{"compound": "hexagonal Ba3As2Sb", "space_group": "No. 189", "method": "B1WC", "calculated band gap E_g [eV]": 0.9}
{"compound": "BeSe2", "space_group": "Pnnm", "system": "at 4 GPa", "method": "SCAN", "calculated band gap E_g [eV]": 0.5}
{"compound": "RbAlP", "space_group": "C2/m", "system": "-1.6% uniaxial strain along [010]", "method": "HSE06 hybrid DFT", "calculated band gap E_g [eV]": 1.3}
{"compound": "rhombohedral Ga4Al3P4As3", "space_group": "No. 160", "method": "HSE06 hybrid DFT", "calculated band gap E_g [eV]": 2.0}
{"compound": "trigonal Mo3S2Se2Te2", "space_group": "No. 156", "method": "TASK", "calculated band gap E_g [eV]": 0.0}
{"compound": "orthorhombic RhC4N2H4Br2", "space_group": "No. 65", "method": "HSE06 hybrid DFT", "remark": "doubtful", "calculated band gap E_g [eV]": 0.8}
{"compound": "triclinic C16H4Cl4N4", "space_group": "No. 2", "system": "pressure: 1.5 GPa", "method": "DD-PBE0", "calculated band gap E_g [eV]": 2.8}
{"compound": "orthorhombic Hf2NbFe4Ge4", "space_group": "No. 71", "system": "in the ferromagnetic phase", "method": "GGA-PBEsol", "calculated band gap E_g [eV]": 0.0}
{"compound": "PbGe2Te3", "space_group": "P21/m", "method": "WC", "calculated band gap E_g [eV]": 0.0}
{"compound": "orthorhombic molybdenum trioxide", "space_group": "No. 63", "system": "+1.6% (100) biaxial strain, out-of-plane dimension fixed", "method": "r²SCAN+rVV10", "calculated band gap E_g [eV]": 0.3, "observed": "unstrained MoO3 (Pnma): band gap 2.9 eV (direct)"}
{"compound": "monoclinic Hf2TiSe6", "space_group": "No. 12", "method": "SOGGA", "calculated band gap E_g [eV]": 0.0}
{"compound": "orthorhombic Hf4Ru3Co", "space_group": "No. 47", "method": "PBEsol+SOC", "calculated band gap E_g [eV]": 0.0}